{"compound": "cubic ordered Cd0.25Hg0.75Te", "space_group": "P-43m, cubic", "method": "LDA", "energy of mixing from CdTe and HgTe in the F-43m structure [meV/atom]": 2.737}